DFT (r2SCAN) predicts that a Si dangling bond (backed by three O) with added F near the interface of SiO2 on Si(110) (4.3 Å into the amorphous SiO2 from interface 2) (remark: one site in one model; shallow levels aren't counted; a lower structure may be missing) has a thermodynamically stable charge state across the entire band gap of Si of 0.00 e.